{"formula": "wurtzite GaN", "sg": "P63mc", "case": "As on N's site next to Mn on Ga's site, charge +1, spin 3/2, about Cs symmetry, nucleus: Ga with 4 N at 1.91 to 1.97 Å, 2.84 Å from the atom with the most spin, mean of 2 alike", "xc": "HSE06", "remark": "the isotropic part lacks core polarization", "Fermi contact term for ⁶⁹Ga [MHz]": 13.0, "⁶⁹Ga anisotropic hyperfine parameter b (A∥ = a + 2b) [MHz]": 0.97}